formula & symmetry & case & functional & remark & me* [mₑ] \\
\hline
monoclinic Be1 Te2 Zn1 & Cm & - & mTASK & doubtful & 0.28 \\
CuSbSe & Pnma & - & TASK & doubtful: the gap is so narrow that the bands may be inverted & 0.27 \\
triclinic Hg1 O3 V1 & P-1 & nanosheet, 1 layer & rVV10 & - & 1.39 \\
triclinic Cd1 Mn1 Nb1 O6 Zn1 & P1 & - & r2SCAN+rVV10 & doubtful & 1.00 \\